First-principles data

SiO2(101) (α-cristobalite, 4.9 single silanols/nm²), reaction O-B(NMe2)2* + H2O → O-B(NMe2)(OH)* + HNMe2 (co-reactant's ligand exchange; following O-H* + B(NMe2)3 → O-B(NMe2)2* + HNMe2; the grafted B is bonded to one O of the surface), 1.63 nm² cell
functional: transition-state theory on HSE06-D3(BJ)//r2SCAN+rVV10
remark: r2SCAN+rVV10 missed its lab check on barriers; a lower path may exist
common logarithm of the reaction rate in s⁻¹ per open site under 1 Torr of reactant gas at 100 °C: -2.1
common logarithm of the reaction rate in s⁻¹ per open site under 1 Torr of reactant gas at 200 °C: -1.3
common logarithm of the reaction rate in s⁻¹ per open site under 1 Torr of reactant gas at 300 °C: -0.8
common logarithm of the reaction rate in s⁻¹ per open site under 1 Torr of reactant gas at 400 °C: -0.4
log10 surface reaction rate constant (s⁻¹, from the adsorbed state, 100 °C): -0.5
log10 surface reaction rate constant (s⁻¹, from the adsorbed state, 200 °C): 2.2

H-Ge(111) surface with each top Ge atom singly terminated, etch step (*Ge)GeH3 + H2O(g) → *GeH + GeH3(OH)(g) (H2O breaking the last Ge-Ge back bond), 1.25 nm² cell
functional: transition-state theory on HSE06-D3(BJ)//r2SCAN+rVV10 with a CCSD(T) cluster correction
remark: r2SCAN+rVV10 missed its lab check on barriers
log10 of the elementary-step rate per free surface site in s⁻¹ from the gas at p = 1 Torr and T = 25 °C: -28.1
log10 of the elementary-step rate per free surface site in s⁻¹ from the gas at p = 1 Torr and T = 250 °C: -15.3
log10 of the elementary-step rate per free surface site in s⁻¹ from the gas at p = 1 Torr and T = 600 °C: -8.5